Computed values

formula	case	theory	remark	transition-state Bader charge q of the reacting silicon atom [e]	transition-state Bader charge q of the reacting oxygen atom [e]	transition-state Bader charge q of the reacting carbon atom [e]	transition-state Bader charge q of the reacting fluorine atom [e]
α-cristobalite SiO2(101) with 4.9 F per nm²	etch step (*O)2SiF2 + CHF3(g) → (*O)SiF3 + *OCHF2 (CHF3 breaking the Si-O back bond; once the site has reacted with 1 HF), 1.63 nm² cell	r²SCAN+rVV10	charges from the smooth valence density	3.29	-1.54	1.66	-0.83